DFT results

With r²SCAN, we obtain for BSi₂P (space group I4̄2d) a calculated smallest direct gap of 0.564 eV.